First-principles data

When HF₂⁻-induced rupture of the Si–C bond of SiF₃-C(SiH₃)₃ (a molecular model of SiC or SiCO) in aqueous media (3 further explicit waters, etchant at 1 mol/L, associative path) is calculated with ωB97M-V/SMD//B3LYP-D4 (remark: this method missed its lab check), the ΔE_elec of the reactant complex vs. separated reactants is -17.2 kJ/mol, the electronic energy of the first intermediate (adduct) relative to the separated reactants is -72.9 kJ/mol, the ΔE_el of the second saddle point vs. separated reactants, Si-F forms and H transfer is -63.0 kJ/mol, the E_elec rel. to isolated reactants (2nd intermediate, adduct) is -87.6 kJ/mol, the electronic energy of the third intermediate relative to the separated reactants, with the bond broken and a new group on the center is 5.5 kJ/mol and the ΔE_TS4 for 2-fold H transfer vs. separated reactants is 4.3 kJ/mol.